Simulation summary

We ran r²SCAN+rVV10 on HgInAsSe (R3m) and found that its Fermi-level DOS including spin-orbit effects is 0.00 per eV per atom.